formula & symmetry & functional & result \\
\hline
monoclinic CrNpCl6 & C2/m, No. 12 & r2SCAN+U+rVV10 & effective mass of electrons 0.44 m_0 \\
ungemachite (K3Na8Fe(NO3)2(SO4)6·6H2O) & - & r2SCAN+U+rVV10 & depth of the other spin channel's band edge below the valence band maximum 0.00 eV; onset of opposite-spin states above the bottom of the conduction band 1.65 eV \\
monoclinic Rb2Am3O6 & C2/m, No. 12 & HSE06 & calculated smallest direct gap 0.49 eV \\
tetragonal Ta5W4Ru & P4/mmm, No. 123 & r2SCAN & imaginary part of the interband dielectric function at 3 eV 18; imaginary part of the interband dielectric function at 5 eV 19 \\